First-principles data

Formula & Symmetry & Method & Remark & Formation energy per atom [eV per atom] \\
\hline
C2HfTa & P2/m & LDA & - & -0.94 \\
BiN4Sc3 & C2/m & PET-OMAD-S (machine-learned potential) & - & -1.30 \\
GeOP2Si & Cc & PBEsol & - & -0.61 \\
NbO4W & I-4m2 & r2SCAN & doubtful: it includes the strain energy of another functional's geometry & -2.34 \\